Crystal	Symmetry	Case	Theory	Remark	Result
hafnium titanate (HfTiO4)	Pc	(010) surface plane, 10.5 Å film	PBEsol	-	surface energy 0.8 J/m2
BaPbSO6	F-43m	(110) surface plane, 5.9 Å film	r2SCAN	doubtful: it includes the strain energy of another functional's geometry	surface energy 0.2 J/m2
baddeleyite (zirconia)	-	Ti_Zr center, 1 in 8	revTPSS	doubtful: it includes the strain energy of another functional's geometry	substitution energy 1.7 eV
cobalt disilicide (CoSi2)	-	(111) film, about 9 Å thick	PBE	-	density of states within about 0.2 eV of the Fermi level 0.694 states/eV per atom
HfZrSi2O8	I-4m2	-	SCAN	-	calculated widest gap near the Fermi level 5.438 eV; calculated gap between filled and empty levels 5.438 eV
Ti2ZrSSe5	P3m1	Bi_Se center (site 3 of 5), 20% Bi	r2SCAN	-	density of states within about 0.4 eV of the Fermi level 0.321 states/eV per atom
Ru2GeSi	P21	-	PBEsol	-	bulk modulus 212 GPa
C14 zirconium dialuminide	-	(10-10) surface plane, 4.6 Å film	PBEsol	-	work function 3.9 eV
K2ICl	P4/mmm	-	r2SCAN	-	energy of mixing from KI and KCl in the Fm-3m structure 56.01 meV/atom
yttrium phosphide (YP)	Fm-3m	(001) surface plane, 16.8 Å film	PBEsol	-	mean distance to the nearest neighbour 2.773 Å; distance between the film's outermost nuclei 14.11 Å; shortest distance between two atoms 2.720 Å
AlIn7Te2Se3S3	P3m1	-	MACE-MPA-0+D3(BJ) (machine-learned potential)	-	bulk modulus 26 GPa
Ga3Al2Sb5	I-4m2	(100) surface, 8.8 Å film	PBE+D3(BJ)	doubtful: it includes the strain energy of another functional's geometry	surface energy 0.7 J/m2